{"formula": "B-tantalum(V) oxide", "case": "Zn_{i} defect", "xc": "DD-RSH-CAM", "remark": "a lower state may be missing; this method missed its lab check on levels", "zero-phonon line for hole capture in charge state +1 [eV]": 5.06, "relaxation energy E_rel (hole capture, initial charge +1) [eV]": 0.69, "avg. phonon energy (h⁺ capture at q = +1) [meV]": 90, "Huang–Rhys factor (lower bound) for hole capture in the +1 charge state": 7.7, "classical hole capture barrier (q = +1) [eV]": 6.89, "luminescence band maximum for radiative capture of a hole by the defect with charge +1 [eV]": 4.37}
{"formula": "In-Ga-Zn oxide (amorphous, 4:2:3 metal atomic ratio)", "case": "O atom (bonded to 3 In; 2.65 Å from the defect) at interstitial H (charge +1; as a hydroxyl; nearest metals In at 2.6 Å, In at 2.6 Å, In at 2.7 Å, Ga at 2.8 Å and In at 3.0 Å)", "xc": "r2SCAN", "remark": "such values missed their lab check; a learned potential made the glass", "NQCC C_Q for ¹⁷O [MHz]": 5.73, "asymmetry parameter of the nuclear quadrupole interaction": 0.30}
{"formula": "bare (110) face of molybdenum", "case": "MoCl5 adsorbed on a full inhibitor layer of 3-hexyne (bound by hexyne → C6H9* + ½ H2; 3.3 per nm²), 1.54 nm² supercell", "xc": "transition-state theory on r2SCAN+rVV10", "remark": "not checked against measurements; each molecule is taken to wait as the bound ion; the adsorbed precursor is ionized, so this holds only at about one per cell; with estimated vibrations", "Arrhenius activation energy for molecular desorption (400 °C) [eV]": 1.52, "log10 of the pre-exponential factor for molecular desorption in s⁻¹ at 400 °C": 16.8, "log10[k_des,mol (s⁻¹)] at 250 °C": 2.2, "log10[k_des,mol (s⁻¹)] at 400 °C": 5.5, "log10[k_des,mol (s⁻¹)] at 550 °C": 7.5}
{"formula": "tungsten silicide(112) surface", "sg": "I4/mmm", "case": "outer planes as cut: Si/W/Si/Si at depths of 0.0/0.7/1.3/2.0 Å, axes: 3.2 × 3.2 × 7.9 Å", "experiment": "WSi2 (I4/mmm): work function 4.62 eV", "xc": "optB88-vdW//rev-vdW-DF2", "remark": "not checked against measurements", "work function φ [eV]": 4.9}
{"formula": "decomposition of adsorbed Al(Me-amd)(CH3) to adsorbed Al(Me-amd) and CH3 fragments on the Al/Sc termination of Al3Sc(111)", "case": "Me-amd: N,N'-dimethylacetamidinate", "xc": "rev-vdW-DF2", "remark": "this method puts whole depositions too far uphill", "energy of reaction with all species adsorbed separately [eV]": 0.39}
{"formula": "titanium", "sg": "P6_3/mmc", "case": "slip by 1/3[-12-10] on (10-10), 2% biaxial tensile strain in the plane", "xc": "LDA on r2SCAN geometries", "remark": "not checked against measurements", "unstable stacking-fault energy, relaxed only along the normal [mJ/m²]": 338}
{"formula": "oxygen interstitial (O_i) in a-In-Ga-Zn-O with In:Ga:Zn = 1:1:4", "case": "at a site where it rests at charge 0 as a peroxide ion, with O bonded to Zn at 1.94 Å, Zn at 1.94 Å, In at 2.54 Å, and O bonded to In at 2.12 Å, Zn at 2.21 Å", "xc": "HSE06 (relaxed in HSE06)", "remark": "a learned potential made the glass; not checked against measurements, and a related check on crystals missed; one site in one model; a lower form of another sort isn't counted", "effective U of the defect [eV]": -1.04}
{"formula": "a-InGaZnO4 (cooling rate 3 K/ps)", "case": "Zn atom (neighbours O at 1.88, 1.91, 2.08 and 2.39 Å; nearest metal Zn at 3.08 Å; 2.67 Å from the defect) at interstitial H (charge +1; as a hydroxyl; nearest metals Zn at 2.6 Å, Ga at 2.6 Å, Zn at 2.7 Å, In at 2.8 Å and In at 3.2 Å)", "xc": "r2SCAN", "remark": "such values missed their lab check; a learned potential made the glass; includes a lasting rearrangement of the glass; the sign means little, as η is near 1", "C_Q(⁶⁷Zn) [MHz]": 43.7, "asymmetry parameter of the nuclear quadrupole interaction": 0.87}
{"formula": "AbbA AcBaC-stacked antiparallel heterobilayer of Bi2Se3 on InSe", "case": "stacking listed bottom to top, anions in uppercase, layers strained to a common in-plane lattice constant", "xc": "HSE06-D3(BJ) on r2SCAN+rVV10 geometries", "remark": "not checked against measurements; rough at this method's coarser settings", "electrostatic potential step Δφ across the slab (vacuum above minus below) [mV]": -36.0}
{"formula": "hafnium zirconate", "sg": "Pc", "case": "Fe_{Hf} defect, polar orthorhombic phase, Hf and Zr in alternate (001) planes, charge +2, spin 2, about C1 symmetry, nucleus: O with 1 Fe at 1.87 Å, 1 Hf at 2.14 Å and 2 Zr at 2.16 to 2.35 Å, 1.87 Å from the atom with the most spin", "xc": "HSE06", "remark": "a lower, rearranged state exists; the ground state is unsure", "¹⁷O isotropic hyperfine coupling constant [MHz]": -0.24, "anisotropic part b of the ¹⁷O hyperfine interaction (A∥ = a_iso + 2b) [MHz]": 3.77, "¹⁷O C_Q [MHz]": -5.27, "nuclear quadrupole coupling asymmetry η": 0.30, "net spin within the atom's Voronoi cell [electrons]": -0.060, "integrated s spin density inside the atomic PAW sphere [electrons]": -0.001}
{"formula": "reaction [CeCl(H2O)7]³⁺ + Cl⁻ ⇌ [CeCl2(H2O)6]²⁺ + H2O in aqueous solution", "xc": "LC-ωPBE-D3(BJ)/SMD//B3LYP-D4 with no outer waters", "remark": "the same calculation in ωB97M-V/SMD missed its lab check; the method's mean absolute error on like measurements is 8.8 log units", "log stability constant (log₁₀ K) at 25 °C": 10.8}
{"formula": "AlN(0001), with OH on three in four of the top Al atoms and H2O on the rest", "case": "band of the O-H stretch of hydrogen-bonded OH2 bonded to Al (the highest in wavenumber of 6 such; one mode per cell), 1.0 nm² cell", "xc": "PBEsol", "remark": "the slab has an unscreened polarization field", "harmonic vibrational wavenumber ν̃ [cm^-1]": 3072}
{"formula": "diamond cubic elemental silicon", "case": "Cd_{i} defect, net spin moment: 1 μB for charge +1, 0 μB for charge 0, metastable defect configuration for charge 0", "xc": "DD-r2SCAN", "remark": "one charge is never the lowest (negative U)", "total mass-weighted distortion ΔQ (+1/0) [amu^½ Å]": 0.25, "largest shift in atomic position between the relaxed +1 and 0 charge states [Å]": 0.01}
{"formula": "In-Ga-Zn oxide (amorphous, 1:3:6 metal atomic ratio)", "case": "O atom (bonded to 2 Ga and 2 Zn at 1.87 to 2.13 Å), pristine structure from quench run 1", "xc": "LAK on r2SCAN geometries", "remark": "such values missed their lab check; a learned potential made the glass", "NQCC C_Q for ¹⁷O [MHz]": 3.99}
{"formula": "gaseous Sb(OMe)", "case": "name: methoxoantimony", "xc": "ωB97M-V//ωB97X-D3(BJ)", "energy of the optimised cation relative to the vertically ionised molecule [eV]": -0.20, "negative-ion energy change on relaxing from the neutral's geometry [eV]": -0.08}
{"formula": "Ni5Al3", "sg": "Cmmm", "case": "Ni_{i} defect, cell chosen so that a < b", "xc": "r2SCAN", "remark": "not checked against measurements", "ΔV_m along a [Å³]": 1.9, "effective attempt frequency ν* from the Vineyard formula, a direction [THz]": 11, "magnitude of the imaginary frequency at the saddle point for migration along a [THz]": 2.1}
{"formula": "the reaction hfac* + H2O* → Hhfac* + OH* on Cu(111)", "case": "Hhfac: hexafluoroacetylacetone (enol), hfac: hexafluoroacetylacetonate", "xc": "RPBE//rev-vdW-DF2", "remark": "not checked against measurements", "energy of reaction with all species adsorbed separately [eV]": -0.07}
{"formula": "β-Si3N4(0001) with 6.0 NH2 and 6.0 NH per nm²", "case": "C atom (bonded to 3 F and C; C-F 1.32 to 1.36 Å, C-C 1.55 Å) of intact adsorbed hexafluoroacetylacetone (enol), coverage 0.67 per nm²", "xc": "r2SCAN on r2SCAN+rVV10 geometries", "remark": "at best metastable, as a reacted form is lower; less sure, as electrons probably drifted into a level that the hole pulls down", "Bader atomic charge q(C) in the core-hole final state, hole charge counted [e]": 0.90, "core-hole-induced increase in the adsorbate's Bader electron count (overestimates CT)": 0.17}
{"formula": "α-quartz silicon(IV) oxide", "sg": "P3_221", "case": "Pt_{i} defect, minimum-energy configuration at every charge state", "xc": "HSE06", "remark": "not checked against measurements", "ΔE_form at ε_vol = -1.5% (hydrostatic), q = +2, E_F at VBM [meV]": 33, "ΔE_form at ε_vol = +1.5% (hydrostatic), q = +2, E_F at VBM [meV]": -19, "change in defect formation energy at -2% biaxial strain in the (001) plane for charge state +2, with the Fermi level at the VBM [meV]": 128, "formation enthalpy change of the defect in charge state +2 with uniaxial loading along [100] to -1% strain, preferred orientation, Fermi energy at the valence-band edge [meV]": 8, "formation enthalpy change of the defect in charge state +2 with uniaxial loading along [100] to +1% strain, preferred orientation, Fermi energy at the valence-band edge [meV]": -40}
{"formula": "aqueous [Co(C2O4)2(H2O)2]²⁻ ion", "case": "octahedral, quartet, ligand bound by 4 carboxyl O; ligand, in any protonation state: oxalate", "xc": "ωB97M-V/SMD//B3LYP-D4 with 12 explicit outer waters", "Σq_IAO(outer H2O) [e]": -0.39}
{"formula": "bare α-Al2O3(0001)", "case": "reaction Al(HCOO)* + HCOOH(g) → Al(HCOO)2* + H* (on O) at a top Al atom (originally bonded to 3 O), 1.37 nm² cell", "xc": "ωB97M-V//r2SCAN+rVV10", "remark": "not checked against measurements", "ligand uptake energy (negative = exothermic) [eV]": -3.52}
{"formula": "CH3C(CH2)C(CH2)CH2_ads → CH3C(CH)C(CH2)CH2_ads + H_ads on aluminum-terminated RuAl(100)", "xc": "rev-vdW-DF2", "remark": "this method missed its lab check", "activation energy (E_a) relative to the adsorbed reactant state [eV]": 1.29}
{"formula": "gaseous AlMe(NMe3)", "case": "name: methyl(trimethylamine)aluminium", "xc": "ωB97X-D3(BJ)", "E_ZPE [eV]": 4.309}
{"formula": "gas-phase bond fission of NH2I yielding NHI + H", "xc": "CCSD(T)//ωB97X-D3(BJ)", "remark": "not checked against measurements", "0 K bond dissociation energy [eV]": 4.01}
{"formula": "monoclinic zirconium oxide", "sg": "P2_1/c", "case": "F_{O}-F_{i} pair, minimum-energy configuration at every charge state", "xc": "r2SCAN", "remark": "not checked against measurements", "P_min (q = 0), lowest principal value of the elastic dipole tensor P_ij (P > 0 for expansion) [eV]": -2.7, "P_2 (q = 0), elastic dipole tensor eigenvalue with P_1 ≤ P_2 ≤ P_3 (positive for expansion) [eV]": 1.7, "highest principal component of the elastic dipole tensor, P_max (charge state 0, positive for expansion of the host) [eV]": 4.9}
{"formula": "B2 ScRu", "xc": "PBEsol + Boltzmann transport with electron-phonon scattering", "remark": "the same calculation in r2SCAN missed its lab check", "ρ_ph(295 K) [μΩ·cm]": 8.13, "carrier mean free path of the electrons at 295 K, as the ρλ product over the electron-phonon resistivity [nm]": 7.53}
{"formula": "gas-phase dissociative electron attachment e⁻ + Me2SO → CH3S(O)CH2⁻ + H", "case": "parent molecule: dimethyl sulfoxide", "xc": "r2SCAN-D4//ωB97X-D3(BJ)", "remark": "not checked against measurements", "thermochemical threshold at 0 K [eV]": 2.64}
{"formula": "reaction SiH4* + Cl* → SiH3* + HCl* on Si-terminated NiSi2(111)", "xc": "optB88-vdW//rev-vdW-DF2", "remark": "the same calculation in rev-vdW-DF2 missed its lab check; only an estimate, as no saddle converged", "activation barrier from reactants adsorbed at infinite separation [eV]": 1.44}
{"formula": "bare W(100)", "case": "one impact of a neutral 15 eV He atom, incident along the normal, on a line that passes 1.81 Å from W at the top and 1.89 Å from W at the top, slab at 0 K, at the moment of the greatest force on the projectile", "xc": "PBEsol on r2SCAN geometries", "remark": "not checked against measurements; one trajectory, not a mean", "potential energy change ΔE_pot from the resting slab and far-off projectile [eV]": 11.38}
{"formula": "gas-phase reaction Al(CH2CHCH2)(C2H5)2 → AlH(CH2CHCH2)(C2H5) + C2H4", "xc": "r2SCAN-D4//PBE0-D3(BJ)", "remark": "the same calculation in ωB97M-V missed its lab check", "reaction enthalpy at 298 K [kJ mol⁻¹]": 124.3}
{"formula": "interstitial O in amorphous In-Ga-Zn oxide (In:Ga:Zn = 4:1:1)", "case": "mean over sites, Fermi level at the conduction band minimum, against ½O2", "xc": "r2SCAN", "remark": "a learned potential made the glass; not checked against measurements, and a related check on crystals missed", "defect formation energy, q = 0 [eV]": 0.59, "defect formation energy, q = -2 [eV]": -0.51}
{"formula": "gaseous Si(NHMe)", "case": "name: (methylamido)silicon", "xc": "B2GP-PLYP-D3(BJ)//ωB97X-D3(BJ)", "remark": "not checked against measurements; a ground state's spin is unsure; the ion is at best metastable", "AEA [eV]": -0.02, "vertical detachment energy of the anion [eV]": 0.22}